Calculations on Nb6C2ON3 (Cm) (-2.4% biaxial strain in the (001) plane) with SevenNet-l3i5 (machine-learned potential) yield an E(ε) − E(0) of 16.61 meV/atom and an average of the two in-plane principal stresses (tension taken as positive) of -9.438 GPa.

With r²SCAN+D3(BJ), we obtain for In<sub>5</sub>Ga<sub>2</sub>Sb<sub>3</sub>As<sub>4</sub> (R3m) (uniaxially strained by -3.6% along [0001]) an E(ε) − E(0) of 11.24 meV/atom and a uniaxial stress σ (positive in tension) of -3.345 GPa.

With MACE-MPA-0 (machine-learned potential), we obtain for strontium nickel silicide (SrNi<sub>2</sub>Si<sub>2</sub>) (I4/mmm) (-3.6% biaxial strain parallel to (001), zero out-of-plane strain) an E(ε) − E(0) of 26.86 meV/atom and an average of the two in-plane principal stresses (tension taken as positive) of -7.747 GPa.

Calculations on cesium gold zinc selenide (CsAuZnSe<sub>2</sub>) (Cmme) (+3.38% [001]/[100] shear strain) with DFT (PBEsol) yield an E(ε) − E(0) of 1.307 meV/atom and a shear stress of 0.443 GPa.

Calculations on the Sc-Au-Ag compound ScAuAg (I4mm) (uniaxially strained by -2% along [110]) with PET-MAD-S 1.6 (machine-learned potential) yield an E(ε) − E(0) of 3.761 meV/atom and a uniaxial stress σ (positive in tension) of -3.305 GPa.

With PET-OMAD-S (machine-learned potential), we obtain for Al<sub>3</sub>PSb<sub>2</sub> (P3m1) (uniaxially strained by +0.8% along [0001]) an E(ε) − E(0) of 0.504 meV/atom and a uniaxial stress σ (positive in tension) of 0.786 GPa.

With MACE-MPA-0 (machine-learned potential), we obtain for Ga2AsSb (P3m1) (-1.2% uniaxial strain along [11-20]) an E(ε) − E(0) of 0.830 meV/atom and a uniaxial stress σ (positive in tension) of -0.830 GPa.

With r2SCAN meta-GGA, we obtain for tin silicide (SnSi<sub>2</sub>) (I4<sub>1</sub>/amd) ((110) plane strained biaxially by -0.8%) an E(ε) − E(0) of 1.329 meV/atom and an average of the two in-plane principal stresses (tension taken as positive) of -1.091 GPa.

Calculations on beryllium mercury sulfide (BeHgS<sub>2</sub>) (Cm) ((001) plane strained biaxially by -0.75%) with r2SCAN meta-GGA yield an E(ε) − E(0) of 0.727 meV/atom and an average of the two in-plane principal stresses (tension taken as positive) of -0.820 GPa.

Calculations on Ge<sub>2</sub>Si (I-4m2) (+4.5% [001]/[110] shear strain) with r2SCAN meta-GGA yield an E(ε) − E(0) of 10.13 meV/atom and a shear stress of 3.313 GPa.

Calculations on lithium yttrium chloride (LiYCl<sub>4</sub>) (C2/m) (uniaxially strained by +2% along [010]) with rVV10 yield an E(ε) − E(0) of 1.420 meV/atom and a uniaxial stress σ (positive in tension) of 0.907 GPa.

With DFT (PBEsol), we obtain for YSeO<sub>3</sub>F (P2<sub>1</sub>/m) (uniaxially strained by +1.5% along [100]) an E(ε) − E(0) of 1.677 meV/atom and a uniaxial stress σ (positive in tension) of 2.150 GPa.

Calculations on scandium indium sulfide (ScInS<sub>2</sub>) (R3m) (-3.6% biaxial strain parallel to (0001), zero out-of-plane strain) with DFT (PBEsol) yield an E(ε) − E(0) of 23.43 meV/atom and an average of the two in-plane principal stresses (tension taken as positive) of -5.103 GPa.

Calculations on cesium lithium aluminum chloride (Cs<sub>2</sub>LiAlCl<sub>6</sub>) (Fm-3m) ((111) plane strained biaxially by +1.5%) with vdW-DF-cx yield an E(ε) − E(0) of 2.170 meV/atom and an average of the two in-plane principal stresses (tension taken as positive) of 0.896 GPa.

With r2SCAN meta-GGA, we obtain for Mg2SnGeN4 (Pmn21) (-1.5% uniaxial strain along [100]) an E(ε) − E(0) of 2.293 meV/atom and a uniaxial stress σ (positive in tension) of -3.872 GPa.

With vdW-DF-cx, we obtain for tetragonal zircon BiVO<sub>4</sub> (+2.25% biaxial strain parallel to (001), zero out-of-plane strain) an E(ε) − E(0) of 10.00 meV/atom and an average of the two in-plane principal stresses (tension taken as positive) of 4.431 GPa.